crystal, symmetry, system, method, remark, result, experiment
C₇Nb₁₀, "C2/m, no. 12", -, r²SCAN, -, ρ_calc 7.60 g/cm³; energy above the convex hull of competing phases 48 meV per atom; cohesive energy 7.53 eV/atom; electronic density of states at the Fermi level N(E_F) 0.34 per eV per atom, -
CCo₃Zn, "Pm-3m, no. 221", -, PBEsol, -, calculated bandgap 0.0 eV, -
Li2B3O4N, Cmc21, -, r²SCANh, -, average volume per atom 7 Å3/atom, -
Fe₂InIrO₆, "P-3m1, no. 164", -, r²SCAN, -, μ₀M (noncollinearity allowed) 0.00 T; net moment per magnetic atom from an unconstrained noncollinear calculation 0.00 Bohr magnetons, -
Ru2WO6, Pbcn, -, r²SCAN, the magnetic order is undecided, total magnetic moment per atom 0.2 μB per atom, -
BOs₄Re₅, "P-6m2, no. 187", ISPIN = 1, r²SCAN, -, ΔH_f -0.1 eV/atom, -
MnFeSe2, I-42d, -, HSE06, -, maximum on-site magnetic moment 4.40 Bohr magnetons; saturation magnetization 0.12 T; energy change from FM to the most stable non-FM ordering -98 meV per magnetic atom, -
LaMn₂N₃Ni, "Cmcm, no. 63", -, r²SCAN, -, total magnetic moment per atom 0.0 μB per atom, -
Au2VSb, P21/m, -, r²SCAN+rVV10, -, maximum on-site magnetic moment 2.50 Bohr magnetons; saturation magnetization 0.00 T; Fermi-level spin polarization magnitude 0.00 %; energy change from FM to the most stable non-FM ordering -142 meV per magnetic atom, -
IrO₆Sc₂Sr, "Pc, no. 7", -, r²SCAN, -, ΔH_f -2.8 eV/atom, -
AlN₅Ni₂Zr₂, "C2/m, no. 12", -, r²SCAN, -, total magnetic moment per atom 0.0 μB per atom, -
W2O5, Cm, -, r²SCAN+U, -, ρ_calc 5.27 g/cm³; energy above the convex hull of competing phases 159 meV per atom, -
Cs₂EuF₆Na, "Fm-3m, no. 225", -, r²SCAN+rVV10, -, ρ_calc 5.02 g/cm³; energy above the convex hull of competing phases -30 meV per atom; cohesive energy 4.48 eV/atom, -
Na2Ba5Sr10Si32, P1, -, r²SCAN, -, ρ_calc 3.18 g/cm³; energy above the convex hull of competing phases 31 meV per atom; cohesive energy 4.04 eV/atom, -
ZrTaB2, P21/m, no spin, r²SCAN, -, ΔH_f -0.8 eV/atom, -
B₄Be₄Cr₂W, "I4/mmm, no. 139", -, r²SCAN, -, ρ_calc 6.75 g/cm³; energy above the convex hull of competing phases 85 meV per atom; cohesive energy 5.19 eV/atom; electronic density of states at the Fermi level N(E_F) 0.26 per eV per atom, -
hexagonal Pd₂Si, -, (20-21) face, r²SCAN, -, electron work function 4.8 eV, Pd2Si (P-62m): work function 5.1 eV
Sc2S3, Fddd, -, r²SCAN+rVV10, -, shear modulus μ 43 GPa; elastic modulus 106 GPa, -
FeN₂Na₂, "Ibam, no. 72", -, PBEsol, -, ρ_calc 3.46 g/cm³; energy above the convex hull of competing phases 66 meV per atom; electronic density of states at the Fermi level N(E_F) 0.44 per eV per atom, -
Ca3Mn2Si4O14, C2/c, -, r²SCAN+U, the magnetic order is undecided, maximum on-site magnetic moment 3.33 Bohr magnetons; saturation magnetization 0.34 T; energy change from FM to the most stable non-FM ordering 0.0 meV per magnetic atom, -
BN₃Zn₃, "P2₁3, no. 198", -, r²SCAN, -, calculated min. direct gap 1.87 eV, -
FePPd₂Zn, "P4/nmm, no. 129", (112) face, r²SCAN, -, electron work function 4.8 eV, -
As₄CrV₃Zr₄, "Pmmm, no. 47", "double counting: fixed, bands: pbesol, kelvin: 600", PBEsol+DMFT at 600 K with a fixed double counting, -, relative DMFT spectral weight of the magnetic ions at the poorer gap edge (taken as 0 for no gap or a gap set by a wide band) 0.00 %, -
Cs₄S₅W, "P2₁/m, no. 11", -, r²SCAN, -, average volume per atom 38 Å3/atom, -
monoclinic Cu₂GeS₃, -, (110) face, r²SCAN, -, surface energy γ 0.4 J/m^2, -
CuGa₂N₅Si₂, "C2, no. 5", -, r²SCAN, -, ρ_calc 5.28 g/cm³; cohesive energy 5.05 eV/atom, -
FeNiY₃, "C2/m, no. 12", -, LDA, -, average volume per atom 21 Å3/atom, -
C₄Mn₅V₇, "P4/mmm, no. 123", -, PBEsol, -, ΔH_f -0.4 eV/atom, -
BBaO₄Y, "Pnma, no. 62", -, r²SCAN, -, calculated min. direct gap 4.47 eV, -
CaFe₈In₄O₂₄V₂, "P-3m1, no. 164", -, r²SCAN+U, -, average volume per atom 12 Å3/atom, -
O₃Ti₂, "C2/c, no. 15", -, r²SCAN+U+rVV10, -, ρ_calc 4.49 g/cm³, "O3Ti2 (trigonal, R-3c): density 4.6 g/cm³"
Al₂MnNiRh, "I4mm, no. 107", -, r²SCAN, the magnetic order is undecided, total magnetic moment per atom 0.8 μB per atom, -